OH-terminated SiO<sub>2</sub>(101) (α-cristobalite, single silanols, 4.9 OH nm⁻²), etch step (*CH2)(*O)2SiF + H(g) → (*CH2)(*O)SiHF + *O• (H• breaking the Si-O back bond, from the Si side; CH2 in place of one of the site's O neighbours), simulation cell of 1.63 nm² by HSE06-D3(BJ)//r2SCAN+rVV10 with a CCSD(T) cluster correction (remark: this method missed its lab check on barriers; a lower path may exist; semilocal DFT tends to lower or remove radicals' barriers; the saddle may be that of another motion) -> ΔE‡ relative to the adsorbed reactants 2.24 eV, transition-state energy relative to the separated reactants 2.22 eV, E<sub>a</sub> (reverse) 0.04 eV, overall energy barrier (largest rise from any state to a later one) 2.24 eV